Simulation summary

luzonite Ga$_{0.75}$Al$_{0.25}$As (space group P-43m), Cu interstitial, chemically ordered alloy
functional: DD-RSH-CAM
remark: the guest may have taken a host atom's site
distance between Cu and its nearest neighbor As in the -1 charge state: 2.31 Å